Computed values

| Formula | Case | Method | Remark | Apparent activation barrier, referenced to the gas-phase reactant [eV] |
|---|---|---|---|---|
| conversion of adsorbed CH3CH2OH to adsorbed CH3CH2O plus adsorbed hydrogen on Ru(0001) covered beforehand by 1.3 DMPD per nm² | 1.59 nm² cell, dmpd: 2,4-dimethylpentadienyl | r²SCAN+rVV10//rev-vdW-DF2 | the same calculation in rev-vdW-DF2 missed its lab check on clean surfaces' barriers; any barrier to entering the layer is left out | -0.22 |
| reaction Rh(EtCp)(cod)* → Rh(cyclo[C(CHCH3)CHCHCHCH])(cod)* + H* on Rh(100) | cod: 1,5-cyclooctadiene | RPBE//rev-vdW-DF2 | - | 0.47 |